DFT results

Crystal & Case & Functional & Remark & Result \\
\hline
reaction Ru(tmm)(CO)3* + O* → Ru(CO)3* + CH2C(CH2)CH2O* on Ru(10-11) & tmm: trimethylenemethane & harmonic transition-state theory on RPBE//rev-vdW-DF2 & only an estimate, as no saddle converged & log10 of the forward rate constant in s⁻¹ at 200 °C, per site at unit coverages -6.1; log10 of the forward rate constant in s⁻¹ at 300 °C, per site at unit coverages -2.8; log10 of the forward rate constant in s⁻¹ at 400 °C, per site at unit coverages -0.4 \\
tetragonal strontium titanium oxide & substitutional Mg on the Ti site (Mg_Ti), spin magnetic moments of 0 and 1 μB in charge states 0 and -1, respectively, metastable in charge state -1 & HISS & one charge is never the lowest (negative U); one vibration describes it poorly; depends on the cell's size; may include a distortion of the host itself; such barriers missed their lab check, and real ones can be far lower & classical hole trapping barrier from configuration-coordinate potential energy curves, defect charge -1 before capture 0.71 eV \\
the reaction Hf(CH3O)(MeCp)* → Hf(CH3O)* + (MeCp)* on Si-terminated HfSi(210) (axes b < c < a) & - & harmonic transition-state theory on r2SCAN+rVV10//rev-vdW-DF2 & the same calculation in rev-vdW-DF2 missed its lab check on barriers; DFT didn't follow the whole path & lg(k_fwd/s⁻¹) at 200 °C -11.0; lg(k_fwd/s⁻¹) at 300 °C -6.7; lg(k_fwd/s⁻¹) at 400 °C -3.8; log10 of the reverse rate constant in s⁻¹ at 300 °C, per site at unit coverages 9.8 \\
solid Fe(C5H4F)2 (C5H4F has SMILES Fc1cc[cH-]c1) & molecular crystal, space group P21/c, 4 formula units per primitive cell & PBE0-D4//rev-vdW-DF2 & the same calculation in rev-vdW-DF2 missed its lab check on differences between like compounds & ΔE_sub (static, no vibrations) 76.9 kJ mol⁻¹; solid-to-gas enthalpy change at 298 K 71.0 kJ mol⁻¹; static sublimation energy (D4 dispersion term only) 81.1 kJ mol⁻¹ \\
amorphous mixed oxide of indium, gallium and zinc in the atomic proportions 3:1:1 & In atom (bonded to 4 O; to 5 O without the defect; 2.43 Å from the defect) at an O vacancy (charge 0; the missing O was bonded to 4 In; nearest metals In at 1.8 Å, In at 2.1 Å, In at 2.4 Å, In at 2.6 Å and In at 3.8 Å) & r2SCAN & such values missed their lab check, which had only other elements; a learned potential made the glass & C_Q (e²qQ/h) of ¹¹⁵In -320 MHz; EFG asymmetry parameter η 0.73 \\
regular Ge-Ge bond with added 2 H near the interface of nitrided GeO2 on Ge(001) & distance from interface 2 into the Ge: 1.1 Å & HSE06 & one site in one model; its rebonding leaves an atom further out short of a bond; not checked against measurements & EB (positive = exothermic binding) from 2 atomic H, same charge +1 on both sides of the reaction 4.94 eV \\
the reaction Sc(MeCp)3* → Sc(MeCp)2* + (MeCp)* on Al/Sc-terminated Al3Sc(111) precovered with 2.5 CH3CH(CH2)CH3 per nm² & 2.03 nm² cell & harmonic transition-state theory on r2SCAN+rVV10//rev-vdW-DF2 & the same calculation in rev-vdW-DF2 missed its lab check on clean surfaces' barriers; the barrier may be too high, as the path starts above the reactants' lowest state; any barrier to entering the layer is left out; only an estimate, as no saddle converged; may be too fast, as any rise to the separated fragments isn't counted & decadic logarithm of the reactive sticking coefficient at 300 °C in the absence of blocking by the layer -5.3 \\
fluorinated (001)-oriented m-HfO2 slab with 7.6 bridge-bonded F atoms per nm² & reacted Si(OEt)4 (split into C6H15O3Si (on Hf and O) and C2H5O (on Hf)), adsorption density 0.95 nm⁻² & r2SCAN on r2SCAN+rVV10 geometries & one of several forms of this termination; the surface is metastable, as it has a lower form; other products may be lower & ΔVL on adsorption with respect to the adsorbate-free substrate -1.14 eV \\
β-Si3N4(0001) with 6.0 NH2 and 6.0 NH per nm² & band of the antisymmetric N-C stretch of CH3 bonded to N (one mode per cell) at the reacting site after the step N-H* + SiMe3(NMe2) → N-SiMe2(NMe2)* + CH4, 1.5 nm² cell & rev-vdW-DF2 & not checked against measurements; the product may have lower forms & absolute IR intensity A per cell (E-field perpendicular to the surface) 3.8 km/mol \\
an O vacancy with added 2 H near the interface of amorphous HfO2 on amorphous Al2O3 & 0.1 Å into the amorphous Al2O3 from interface 1 & HSE06 & one site in one model; one charge is only metastable; the passivant doesn't stay bonded at the defect; the defect moves or rebonds away from this site; a nearby site is lower; a lower state of another sort isn't counted; its depth differs with its charge; this method missed its lab check & (+4/+3) charge transition level above the VBM of amorphous HfO2 5.97 eV \\
polar orthorhombic (Pca21) Hf0.5Zr0.5O2 with Gd on 6.25% of the cation sites, Ti on 3.12% of the cation sites and compensating vacancies on 1.56% of the O sites & stress-free, one quasi-random Zr15Hf14Gd2TiO63 cell, single domain, axis 1 the long one and 3 along the polarization as counted from fluorite & r2SCAN & not checked against measurements & elastic stiffness coefficient c44 (Voigt notation) 80 GPa; elastic stiffness coefficient c55 (Voigt notation) 68 GPa; elastic stiffness coefficient c66 (Voigt notation) 111 GPa \\
(110)-oriented MgF2 surface & ligand transfer F* + B(CH3)3 → CH3* + BF(CH3)2, which hands CH3 to a top Mg atom (originally bonded to 5 F), periodic surface cell, 1.58 nm² in area & transition-state theory on r2SCAN+rVV10 & this method missed its lab check on barriers; a lower path may exist; the products lie above the transition state & log10 of the surface reaction rate constant in s⁻¹ at 150 °C, from the adsorbed state -12.6; log10 of the surface reaction rate constant in s⁻¹ at 250 °C, from the adsorbed state -7.7; log10 of the surface reaction rate constant in s⁻¹ at 350 °C, from the adsorbed state -4.3 \\
OH-terminated amorphous Al2O3 (7.2 OH nm⁻²) & N atom (in a molecule with no bond to the surface; bonded to 3 Si) of intact adsorbed trisilylamine, adsorption density 0.90 nm⁻² & HSE06 ΔSCF on r2SCAN+rVV10 geometries & its lab check passed, but had no case like this; one small patch, and a learned potential made the glass; the surface is metastable, as it has a lower form & BE(N 1s) relative to E_vac of the surface prior to adsorption (single-line experimental calibration) 402.63 eV \\
Ti segregated to the coincidence interface between Ru(0001) and N-terminated TaN(0001) in the WC structure & Γ = 1/1.01 atoms/nm², 16:13 interface supercell, twisted by 13.9°, TaN lattice strained 2.2% and 2.2% & r2SCAN & not checked against measurements; an idealized interface, with no sites tried inside the TaN; the fracture surfaces are metastable & surface segregation energy, substitutional solute in bulk Ru to the TaN fracture surface, negative if bound -2.91 eV \\
fluorine-terminated anatase TiO2(101) with 5.2 terminal and 5.2 bridging F atoms per square nanometre & O atom (in Cl2MoO2; bonded to Mo, and to 2 Ti of the surface) of reacted MoO2Cl2 (turned into Cl2FMoO2 (with F from the slab, on F and Ti)), adsorption density 0.86 nm⁻² & HSE06 ΔSCF on r2SCAN+rVV10 geometries & its lab check passed, but had no case like this; other products may be lower & BE(O 1s) relative to E_vac of the surface prior to adsorption (single-line experimental calibration) 537.65 eV; ΔEB(O 1s) relative to the substrate line 0.11 eV \\
Si0.5Ge0.5(100)-(2×1), with one H on each dimer atom & C atom (in C6H18AlN3; bonded to 3 H and N; C-N 1.46 Å; one of 4 alike) of reacted Al(NMe2)3 (inserted into a surface Ge-Si bond), coverage 0.82 per nm² & HSE06 ΔSCF on r2SCAN+rVV10 geometries & its lab check passed, but had no case like this; one random arrangement of the alloy; other products may be lower & BE(C 1s) relative to E_vac of the surface prior to adsorption (single-line experimental calibration) 289.72 eV \\